Simulation summary

Calculations on Sn substituting for Sc (site 1 of 2) in ScGaO3 in R3 (1 in 8) with r2SCAN+D3(BJ)-ATM yield a net spin moment of the cell of 1 μB and a largest spin moment on one atom of 0.181 μB.
Calculations on an arsenic-on-oxygen substitution (1-fold site) in a sheet of ZrW2O8 (1 in every 24 substituted) with r2SCAN+rVV10 yield a net spin moment of the cell of 1 μB and a largest spin moment on one atom of 0.387 μB.
With r2SCAN meta-GGA, we obtain for the neutral bismuth vacancy (site 1 of 2) in a sheet of Bi2O2BrI (supercell size: 24 atoms) (remark: doubtful) a net spin moment of the cell of 0.126 μB and a largest spin moment on one atom of 0.041 μB.
Calculations on a chlorine-on-oxygen substitution (next to 3 Co and 1 Cu) in Cu2CoCrO4 in #12 (1 in every 16 substituted) with DFT (PBEsol) (remark: doubtful) yield a net spin moment of the cell of 0.984 μB.